Simulation summary

| formula | space group | case | method | remark | result | experiment |
|---|---|---|---|---|---|---|
| Ge2Ni3PtSi2 | No. 6 | - | PBEsol | - | a-axis lattice constant 5.303 Å; lattice constant b 3.472 Å; lattice constant c 5.784 Å; ρ 8.930 g/cm3; nearest-neighbor distance averaged over all atoms 2.324 Å; cell angle beta (conventional cell) 90.61 degrees | - |
| Ni2Cu2InGa | P-6m2 | - | PBE | - | a-axis lattice constant 4.232 Å; lattice constant c 5.250 Å; ρ 8.748 g/cm3; nearest-neighbor distance averaged over all atoms 2.473 Å | - |
| Mo3TaTi2 | No. 65 | - | PBEsol | - | a-axis lattice constant 3.176 Å; lattice constant b 4.592 Å; lattice constant c 12.96 Å; ρ 9.920 g/cm3; nearest-neighbor distance averaged over all atoms 2.666 Å; shortest Mo nearest-neighbour distance 2.640 Å | - |
| ordered Zr0.125Ti0.875N | No. 12 | -0.5% biaxial strain in the (001) plane | PBEsol | - | a-axis lattice constant 10.38 Å; lattice constant b 5.998 Å; lattice constant c 5.216 Å; ρ 5.837 g/cm3; nearest-neighbor distance averaged over all atoms 2.087 Å; shortest Zr nearest-neighbour distance 2.180 Å | - |
| HfO6Pb2Ti | No. 25 | - | PBE | - | a-axis lattice constant 4.060 Å; lattice constant b 8.015 Å; lattice constant c 4.303 Å; ρ 8.738 g/cm3; nearest-neighbor distance averaged over all atoms 2.052 Å; shortest O nearest-neighbour distance 1.758 Å | - |
| C7Si5 | No. 38 | at 0.5 GPa | r²SCAN+rVV10 | - | a-axis lattice constant 6.697 Å; lattice constant b 2.847 Å; lattice constant c 16.43 Å; ρ 2.380 g/cm3; nearest-neighbor distance averaged over all atoms 1.605 Å; shortest C nearest-neighbour distance 1.453 Å | - |
| As2LaRu3 | No. 191 | +1.6% biaxial strain in the (0001) plane | PBEsol | - | a-axis lattice constant 5.745 Å; lattice constant c 3.655 Å; ρ 9.410 g/cm3; nearest-neighbor distance averaged over all atoms 2.609 Å; shortest La nearest-neighbour distance 3.317 Å; distance from lanthanum to the furthest atom in its first coordination sphere 3.655 Å | - |
| O6PbSrTi2 | No. 123 | at 3 GPa | r2SCAN | - | a-axis lattice constant 3.900 Å; lattice constant c 7.807 Å; ρ 6.803 g/cm3; nearest-neighbor distance averaged over all atoms 2.107 Å; shortest O nearest-neighbour distance 1.938 Å; distance from oxygen to the furthest atom in its first coordination sphere 1.966 Å | - |
| Ag2CdTl | No. 25 | -1% uniaxial strain along [100] | PBE | - | a-axis lattice constant 3.248 Å; lattice constant b 4.862 Å; lattice constant c 5.403 Å; ρ 10.36 g/cm3; nearest-neighbor distance averaged over all atoms 3.006 Å; shortest Cd nearest-neighbour distance 2.979 Å | - |
| Ge2SbScSe5 | No. 156 | -1.5% biaxial strain in the (0001) plane | rev-vdW-DF2 | - | a-axis lattice constant 3.901 Å; lattice constant c 16.16 Å; ρ 5.509 g/cm3; nearest-neighbor distance averaged over all atoms 2.728 Å; shortest Sb nearest-neighbour distance 2.759 Å; distance from antimony to the furthest atom in its first coordination sphere 3.057 Å | - |
| MoSnTe4 | No. 11 | at 2 GPa | PBE+D3(BJ) | - | a-axis lattice constant 6.669 Å; lattice constant b 3.665 Å; lattice constant c 12.87 Å; ρ 7.789 g/cm3; nearest-neighbor distance averaged over all atoms 2.813 Å; shortest Sn nearest-neighbour distance 2.878 Å | - |
| CdSeTe2Zn2 | No. 8 | -2.4% biaxial strain in the (010) plane | r2SCAN | - | a-axis lattice constant 13.99 Å; lattice constant b 4.392 Å; lattice constant c 5.965 Å; ρ 5.766 g/cm3; nearest-neighbor distance averaged over all atoms 2.534 Å; shortest Se nearest-neighbour distance 2.425 Å | - |
| ordered CdS0.8Te0.2 | No. 160 | -0.75% uniaxial strain along [0001] | PBEsol | - | a-axis lattice constant 4.220 Å; lattice constant c 51.41 Å; ρ 5.138 g/cm3; nearest-neighbor distance averaged over all atoms 2.545 Å; shortest Te nearest-neighbour distance 2.732 Å; distance from tellurium to the furthest atom in its first coordination sphere 2.797 Å | - |
| F18Mn2Na6V | No. 164 | - | PBE+U | - | a-axis lattice constant 9.646 Å; lattice constant c 4.639 Å | - |
| SrVF5 | C2/c | - | PBE+U | - | a-axis lattice constant 9.505 Å; lattice constant b 6.813 Å; lattice constant c 8.023 Å; cell angle beta (conventional cell) 114.9 degrees | - |
| Al2GaInN4 | No. 123 | at 2 GPa | PBEsol | - | a-axis lattice constant 3.031 Å; lattice constant c 8.506 Å; ρ 6.258 g/cm3; nearest-neighbor distance averaged over all atoms 2.035 Å; shortest N nearest-neighbour distance 1.996 Å; distance from nitrogen to the furthest atom in its first coordination sphere 2.257 Å | - |
| Fe2P-type GePd2 | - | +3% biaxial strain in the (0001) plane | PBEsol | - | a-axis lattice constant 6.904 Å; lattice constant c 3.215 Å; ρ 10.71 g/cm3; nearest-neighbor distance averaged over all atoms 2.552 Å; shortest Ge nearest-neighbour distance 2.506 Å; distance from germanium to the furthest atom in its first coordination sphere 2.686 Å | unstrained GePd2 (Fe2P type, P-62m): a = 6.712, c = 3.408 Å, density 10.69 g/cm³ (X-ray density) |
| AlInO3 | No. 12 | - | PBE | - | a-axis lattice constant 11.31 Å; lattice constant b 3.092 Å; lattice constant c 6.662 Å; ρ 5.592 g/cm3; nearest-neighbor distance averaged over all atoms 1.945 Å; cell angle beta (conventional cell) 104.7 degrees | - |
| copper indium oxide | No. 99 | at 12 GPa | PBE | - | a-axis lattice constant 3.909 Å; lattice constant c 2.956 Å; ρ 7.734 g/cm3; nearest-neighbor distance averaged over all atoms 2.078 Å; shortest Cu nearest-neighbour distance 1.955 Å; distance from copper to the furthest atom in its first coordination sphere 1.955 Å | - |
| O6PbSr2Zr | No. 225 | at 7.5 GPa | r2SCAN | - | a-axis lattice constant 8.250 Å; ρ 6.738 g/cm3; nearest-neighbor distance averaged over all atoms 2.216 Å; shortest Pb nearest-neighbour distance 2.091 Å; distance from lead to the furthest atom in its first coordination sphere 2.091 Å; relative volume variation -4.425 % | - |
| Ag2CrCs2O4 | No. 12 | - | PBE+U | - | a-axis lattice constant 11.32 Å; lattice constant b 5.773 Å; lattice constant c 10.99 Å; cell angle beta (conventional cell) 97.20 degrees | - |
| Zn3Ge2 | P4/mbm | at 16 GPa | PBE | - | a-axis lattice constant 6.452 Å; lattice constant c 3.658 Å; ρ 7.445 g/cm3; nearest-neighbor distance averaged over all atoms 2.510 Å; shortest Zn nearest-neighbour distance 2.506 Å; distance from zinc to the furthest atom in its first coordination sphere 2.710 Å | - |
| Ru2FeNi | C2/m | +2.4% biaxial strain in the (001) plane | PBEsol | - | a-axis lattice constant 8.628 Å; lattice constant b 2.654 Å; lattice constant c 4.445 Å; ρ 10.55 g/cm3; nearest-neighbor distance averaged over all atoms 2.567 Å; shortest Fe nearest-neighbour distance 2.560 Å | - |
| Ge7C | P3m1 | - | PBEsol | - | a-axis lattice constant 3.833 Å; lattice constant c 25.34 Å; ρ 5.361 g/cm3; nearest-neighbor distance averaged over all atoms 2.284 Å; shortest C nearest-neighbour distance 1.991 Å; distance from carbon to the furthest atom in its first coordination sphere 2.016 Å | - |
| MoN2Ti | No. 12 | -0.8% biaxial strain in the (100) plane | PBEsol | - | a-axis lattice constant 9.875 Å; lattice constant b 5.612 Å; lattice constant c 5.493 Å; ρ 7.499 g/cm3; nearest-neighbor distance averaged over all atoms 2.119 Å; shortest N nearest-neighbour distance 2.105 Å | - |
| TiMo2SnS8 | C2/m | - | PBEsol | - | a-axis lattice constant 11.45 Å; lattice constant b 6.461 Å; lattice constant c 7.375 Å; ρ 4.355 g/cm3; nearest-neighbor distance averaged over all atoms 2.414 Å; cell angle beta (conventional cell) 120.7 degrees | - |
| GaIn3SSe3 | No. 156 | - | PBE+D3(BJ) | - | a-axis lattice constant 3.918 Å; lattice constant c 16.40 Å; ρ 5.203 g/cm3; nearest-neighbor distance averaged over all atoms 2.581 Å; shortest Ga nearest-neighbour distance 2.527 Å; distance from gallium to the furthest atom in its first coordination sphere 2.617 Å | - |
| CN3Nb4 | No. 156 | -0.75% biaxial strain in the (0001) plane | PBE | - | a-axis lattice constant 3.194 Å; lattice constant c 12.04 Å; ρ 6.647 g/cm3; nearest-neighbor distance averaged over all atoms 2.005 Å; shortest Nb nearest-neighbour distance 1.976 Å; distance from niobium to the furthest atom in its first coordination sphere 2.119 Å | - |
| layered lithium nickelate | - | +1.6% biaxial strain in the (0001) plane | PBEsol | - | a-axis lattice constant 2.903 Å; lattice constant c 13.83 Å; ρ 4.816 g/cm3; nearest-neighbor distance averaged over all atoms 1.997 Å; shortest Ni nearest-neighbour distance 1.957 Å; distance from nickel to the furthest atom in its first coordination sphere 1.957 Å | unstrained LiNiO2 (O3 layered, rhombohedral, R-3m): a = 2.887, c = 14.227 Å; unstrained LiNiO2 (R-3m): density 4.8 g/cm³ |
| Y3Sc3FeSb2 | Amm2 | -1% uniaxial strain along [010] | r2SCAN | - | a-axis lattice constant 4.086 Å; lattice constant b 13.50 Å; lattice constant c 7.941 Å; ρ 5.315 g/cm3; nearest-neighbor distance averaged over all atoms 2.885 Å; shortest Fe nearest-neighbour distance 2.646 Å | - |
| Si4Ta3Zr | No. 25 | at 3 GPa | PBEsol | doubtful: the cell's symmetry or starting geometry may have kept it from a lower structure | a-axis lattice constant 3.392 Å; lattice constant b 7.836 Å; lattice constant c 4.770 Å; ρ 9.776 g/cm3; nearest-neighbor distance averaged over all atoms 2.626 Å; shortest Ta nearest-neighbour distance 2.607 Å | - |
| CsRbClI | P4mm | -2.4% biaxial strain in the (001) plane | PBEsol | - | a-axis lattice constant 4.871 Å; lattice constant c 7.688 Å; ρ 3.466 g/cm3; nearest-neighbor distance averaged over all atoms 3.324 Å; shortest Rb nearest-neighbour distance 3.182 Å; distance from rubidium to the furthest atom in its first coordination sphere 3.476 Å | - |